{"formula": "ordered Li2Se0.5S0.5", "sg": "No. 123", "xc": "r²SCAN", "mixing enthalpy with respect to Fm-3m Li2S and Fm-3m Li2Se [meV per atom]": 6.548}